First-principles data

| Compound | Case | Functional | Remark | Result |
|---|---|---|---|---|
| reaction CH3CH2OH* → CH3CHOH* + H* on Ru(0001) precovered with 1.3 COD per nm² | 1.59 nm² cell, cod: 1,5-cyclooctadiene | rev-vdW-DF2 | this method missed its lab check on clean surfaces' barriers; any barrier to entering the layer is left out | transition-state level on the energy profile, with the gas-phase reactant as zero 0.08 eV |
| reaction Mo(CH2CHCH2)Cp(CO)2* → Mo(CH2CHCH)Cp(CO)2* + H* on Mo(110) precovered with 11.4 O per nm² | slab cell with a surface area of 1.75 nm² | rev-vdW-DF2 | this method missed its lab check on clean surfaces' barriers; the layer has a lower arrangement that the search missed; the layer rearranges into a higher form than its reference, and a lower one may exist | transition-state level on the energy profile, with the gas-phase reactant as zero -1.16 eV; ETS(covered) − ETS(clean), both relative to the gas phase 3.23 eV |
| reaction Ir(C2H4)2(Cp)* → Ir(cyclo[CCHCHCHCH])(C2H4)2* + H* on Ir(111) precovered with 1.2 (Cp) per nm² | slab cell with a surface area of 1.61 nm² | rev-vdW-DF2 | this method missed its lab check on clean surfaces' barriers; any barrier to entering the layer is left out | transition-state level on the energy profile, with the gas-phase reactant as zero -0.58 eV |